DFT results

When an N atom (in C10H31N5Ta; bonded to 2 C and Ta; one of 4 alike) of reacted Ta(NMe2)5 (turned into C10H31N5Ta (with H from the slab, on O)) on amorphous SiO2 with 4.1 OH per nm² (coverage 0.69 per nm²) is calculated with PBEsol ΔSCF on r²SCAN+rVV10 geometries (remark: not checked against measurements; one small patch, and a learned potential made the glass; the surface is metastable, as it has a lower form; other products may be lower), the core-level N 1s binding-energy shift (relative to N bonded to 2 C and Ta in gaseous Ta(NMe2)5, the mean over its unlike such atoms) is -0.13 eV.
We ran RPBE ΔSCF on r²SCAN+rVV10 geometries on an N atom (in C4H10NSi; bonded to 2 C and Si, and to Ru of the surface) of reacted SiH3(NEt2) (split into C4H10NSi (on Ru) and 3 × H (on Ru)) on clean Ru(0001) (coverage 0.99 per nm²) (remark: not checked against measurements; other products may be lower) and found that its core-level N 1s binding-energy shift (relative to N bonded to 2 C and Si in gaseous SiH3(NEt2), after adding the adsorbate-free surface's work function) is -0.49 eV.
We ran HSE06 ΔSCF on r²SCAN+rVV10 geometries on an N atom (bonded to 2 C and Si, and to Hf of the surface) of intact adsorbed SiMe3(NMe2) on monoclinic HfO<sub>2</sub> (-111) surface after fluorination (18.3 × 10¹⁴ F atoms/cm²) (coverage 0.76 per nm²) (remark: not checked against measurements; the surface is metastable, as it has a lower form; a bond of the surface opens) and found that its N 1s core-level shift relative to N bonded to 2 C and one Si in gas-phase SiMe3(NMe2) is 3.01 eV.
When an N atom (bonded to 2 C and Mo, and to Si of the surface) of intact adsorbed Mo(NMe2)4 on amorphous Si3N4 with 4.3 NH2 and 4.3 NH per nm² (coverage 0.86 per nm²) is calculated with PBEsol ΔSCF on r²SCAN+rVV10 geometries (remark: not checked against measurements; one small patch, and a learned potential made the glass; the surface is metastable, as it has a lower form; partly dissociated, with a bond stretched by over 18%; a bond of the surface opens), the core-level N 1s binding-energy shift (relative to N bonded to 2 C and Mo in gaseous Mo(NMe2)4) is 0.36 eV.
When interstitial N in alpha-Al2O3 [R-3c] (charge -1, atom: N with 1 O at 1.50 Å and 3 Al at 1.84 to 1.90 Å, part of the defect) is calculated with r²SCAN ΔSCF (remark: such values missed their lab check), the N 1s BE shift referenced to the nitrogen-on-oxygen defect with charge -1 is 2.03 eV, the initial-state contribution to the N 1s core-level shift relative to substitutional N on the O site in charge state -1 is 1.90 eV and the final-state screening term in ΔE<sub>B</sub>(N 1s) relative to N_O(q = -1) is 0.13 eV.
When an N atom (bonded to 3 Ga at 1.86 to 1.88 Å; 4.0 Å from the defect's centre; 0.8 Å into the Al0.25Ga0.75N from the interface at the N face (000-1) of Al0.25Ga0.75N) at a Si dangling bond (backed by three N) (charge -1; 1.0 Å into the amorphous Si3N4 from the interface at the N face (000-1) of Al0.25Ga0.75N) in a stack of Al<sub>0.25</sub>Ga<sub>0.75</sub>N capped with Si<sub>3</sub>N<sub>4</sub> on its polar surfaces is calculated with PBEsol ΔSCF on HSE06 geometries (remark: atoms' shifts narrowly missed their lab check; one small model of the interface), the N 1s binding energy minus its average over interior sites of the Al<sub>0.25</sub>Ga<sub>0.75</sub>N without the defect is -1.04 eV, the initial-state N 1s CLS vs. the mean line of the defect-free Al<sub>0.25</sub>Ga<sub>0.75</sub>N interior is -0.89 eV and the N 1s core-level shift due to final-state screening, measured from the interior average of the Al<sub>0.25</sub>Ga<sub>0.75</sub>N with the defect absent is -0.15 eV.
We ran r²SCAN ΔSCF on the V<sub>N</sub>-B<sub>Ga</sub> associate in GaN (charge +1, atom: N with 1 B at 1.53 Å and 3 Ga at 2.03 to 2.04 Å, 1.5 Å from the defect) (remark: such values missed their lab check) and found that its N 1s core-level shift relative to the perfect crystal is 0.90 eV, its N 1s BE shift due to initial-state effects, relative to the perfect lattice is 0.85 eV and its final-state term of the N 1s CLS (referenced to the defect-free bulk) is 0.05 eV.
When an N atom (in C6H18N3Si; bonded to 2 C and Si, and to Ru of the surface) of reacted SiH(NMe2)3 (split into C6H18N3Si (on Ru) and H (on Ru)) on pristine RuAl (110) facet (coverage 1.00 per nm²) is calculated with PBEsol ΔSCF on r²SCAN+rVV10 geometries (remark: not checked against measurements; other products may be lower), the N 1s core-level shift relative to N bonded to 2 C and Si in gas-phase SiH(NMe2)3, with the work function of the adsorbate-free surface added is -0.18 eV.
We ran r²SCAN ΔSCF on r²SCAN+rVV10 geometries on an N atom (bonded to N and 2 Ti of the surface) of reacted NF3 (split into N (on N and Ti) and 3 × F (on Ti)) on pristine TiN (100) facet (coverage 0.86 per nm²) (remark: not checked against measurements; other products may be lower) and found that its XPS chemical shift of N 1s vs. N bonded to 3 F in NF<sub>3</sub>(g) (adsorbate-free surface work function added) is -14.49 eV, its initial-state N 1s CLS vs N bonded to 3 F in NF<sub>3</sub>(g), after adding Φ of the adsorbate-free surface is -9.07 eV and its core-hole screening part of ΔE<sub>B</sub>(N 1s) relative to N coordinated by 3 F in NF<sub>3</sub>(g), with the adsorbate-free work function Φ added is -5.42 eV.
When the mean line of the regular N atoms inside the Al0.5Ga0.5N in a stack of coherently strained Al<sub>0.5</sub>Ga<sub>0.5</sub>N on GaN(0001) is calculated with r²SCAN ΔSCF on HSE06 geometries (remark: one small model of the interface; the alloy is an ordered stand-in; includes this model's interface dipole), the N 1s CLS vs. mean BE inside GaN is -0.08 eV.
We ran r²SCAN ΔSCF on r²SCAN+rVV10 geometries on an N atom (bonded to N) of intact adsorbed N2 on p(2×2)-O/Ir(111) (0.25 ML, fcc hollow) (coverage 0.98 per nm²) (remark: not checked against measurements) and found that its N 1s XPS chemical shift referenced to N bonded to N in gas-phase N<sub>2</sub>, with the work function of the surface without adsorbate added is -5.19 eV, its initial-state contribution to the N 1s core-level shift relative to N bonded to N in gas-phase N<sub>2</sub> (work function of the adsorbate-free surface added) is 0.61 eV and its final-state effect on the nitrogen 1s core-level shift from nitrogen bonded to another N atom in an isolated N<sub>2</sub> molecule after vacuum-level alignment with the adsorbate-free surface's work function is -5.80 eV.
When C<sub>Al</sub> in AlN (charge +1, atom: N with 1 C at 1.59 Å and 3 Al at 2.00 Å, 1.6 Å from the defect) is calculated with HSE06 ΔSCF on r²SCAN geometries (remark: such values missed their lab check), the N 1s core-level shift relative to the perfect crystal is 1.60 eV.
We ran HSE06 ΔSCF on an N atom (bonded to 4 Ga at 1.94 to 1.95 Å; 5.0 Å from the defect's centre; 4.0 Å into the GaN from the interface at the Ga face (0001) of GaN) at interstitial H (charge -1; 5.2 Å into the GaN from the interface at the Ga face (0001) of GaN) in a stack of GaN capped with SiO<sub>2</sub> on its polar surfaces (remark: atoms' shifts narrowly missed their lab check; one small model of the interface) and found that its N 1s core-level shift relative to the same atom in the defect-free structure is -0.30 eV.
We ran PBEsol ΔSCF on r²SCAN geometries on C<sub>N</sub> in h-BN [P6<sub>3</sub>/mmc] (at the measured lattice, charge -1, atom: N with 3 B at 1.42 to 1.47 Å, 2.5 Å from the defect) (remark: such values missed their lab check) and found that its N 1s core-level shift relative to the perfect crystal is -1.28 eV.
We ran HSE06 ΔSCF on r²SCAN geometries on the H<sub>i</sub>-N<sub>O</sub> associate in monoclinic ZrO<sub>2</sub> (charge 0, on the O site with 3 Zr at 2.05 to 2.16 Å, atom: N with 1 H at 1.03 Å, 3 Zr at 2.13 to 2.22 Å and 3 O at 2.60 to 2.76 Å, part of the defect) (remark: such values missed their lab check) and found that its N 1s BE shift referenced to the nitrogen-on-oxygen defect with charge -1 is 0.99 eV.
We ran PBEsol ΔSCF on HSE06 geometries on an N atom (bonded to 1 H at 1.01 Å and 2 Si at 1.71 Å; 0.4 Å into the amorphous Si3N4 from the interface) in a stack of Si<sub>3</sub>N<sub>4</sub> with an overlayer of SiO<sub>2</sub> (remark: atoms' shifts narrowly missed their lab check; one small model of the interface) and found that its nitrogen 1s binding energy minus its average over the interior of the amorphous Si<sub>3</sub>N<sub>4</sub> layer is 0.81 eV, its initial-state (IS) term of the N 1s core-level shift (CLS) with the mean line inside the amorphous Si<sub>3</sub>N<sub>4</sub> taken as zero is 0.20 eV and its final-state (relaxation) component of the N 1s chemical shift referenced to the mean peak position inside the amorphous Si<sub>3</sub>N<sub>4</sub> is 0.61 eV.
When an N atom (bonded to 4 W of the surface) of reacted NO (split into N (on W) and O (on W)) on clean W(110) (coverage 0.88 per nm²) is calculated with RPBE ΔSCF on r²SCAN+rVV10 geometries (remark: not checked against measurements; other products may be lower), the XPS chemical shift of N 1s vs. N bonded to 3 H in NH<sub>3</sub>(g) (adsorbate-free surface work function added) is -4.10 eV.
When an N atom (bonded to 6 Ti at 2.01 to 2.13 Å; 3.0 Å from the defect's centre; 4.2 Å into the electrode from the electrode's outer plane) at an N vacancy (4.2 Å into the electrode from the electrode's outer plane) in a stack of amorphous SiO2 between TiN(001) electrodes with 1.7 more O per nm² is calculated with PBEsol ΔSCF on r²SCAN geometries (remark: atoms' shifts narrowly missed their lab check; one small model of the interface), the N 1s core-level shift relative to the same atom in the defect-free structure is 0.11 eV, the initial-state part of the defect-induced N 1s BE shift (same atom, with vs. without the defect) is 0.08 eV and the core-hole screening contribution to the N 1s shift with respect to the same atom in the absence of the defect is 0.03 eV.
We ran RPBE ΔSCF on r²SCAN+rVV10 geometries on an N atom (bonded to N) of intact adsorbed N2 on bare, unpassivated NiSi(010) (space group No. 62, Pnma setting, b shortest) (coverage 0.89 per nm²) (remark: not checked against measurements; the thin slab distorts; the surface is metastable, as it has a lower form) and found that its N 1s XPS chemical shift referenced to N bonded to N in gas-phase N<sub>2</sub>, with the work function of the surface without adsorbate added is -5.74 eV.
We ran PBEsol ΔSCF on r²SCAN+rVV10 geometries on an N atom (in C6H18N3Si; bonded to 2 C and Si; one of 2 alike) of reacted SiH(NMe2)3 (split into C6H18N3Si (on O and Zn) and H (on Ga)) on bare amorphous InGaZnO4 (coverage 0.86 per nm²) (remark: not checked against measurements; one small patch, and a learned potential made the glass; other products may be lower) and found that its N 1s binding energy shift with respect to N bound to 2 C and one Si in gaseous tris(dimethylamino)silane is 0.52 eV.
When an N atom (bonded to N, and to Rh of the surface) of intact adsorbed N2 on clean Rh(111) (coverage 1.01 per nm²) is calculated with RPBE ΔSCF on r²SCAN+rVV10 geometries (remark: not checked against measurements), the N 1s XPS chemical shift referenced to N bonded to N in gas-phase N<sub>2</sub>, with the work function of the surface without adsorbate added is -4.39 eV.
We ran PBEsol ΔSCF on r²SCAN geometries on N on C's site next to Si on C's site in C [Fd-3m] (charge +1, atom: N with 3 C at 1.54 Å and 1 Si at 1.72 Å, part of the defect) (remark: such values missed their lab check) and found that its N 1s BE shift referenced to the nitrogen-on-carbon defect with charge +1 is -0.79 eV.
We ran HSE06 ΔSCF on r²SCAN geometries on the N<sub>i</sub>-N<sub>i</sub> associate in Si (charge 0, atom: N with 3 Si at 1.73 to 1.76 Å, part of the defect) (remark: such values missed their lab check; one k-point can split like atoms by about 0.3 eV) and found that its N 1s BE shift referenced to the nitrogen-on-silicon defect with charge -1 is -0.14 eV.
When an N atom (bonded to 2 H and C, and to Al of the surface) of intact adsorbed aniline on pristine NiAl (110) facet (coverage 1.08 per nm²) is calculated with PBEsol ΔSCF on r²SCAN+rVV10 geometries (remark: not checked against measurements), the core-level N 1s binding-energy shift (relative to N bonded to 2 H and C in gaseous aniline, after adding the adsorbate-free surface's work function) is 0.00 eV.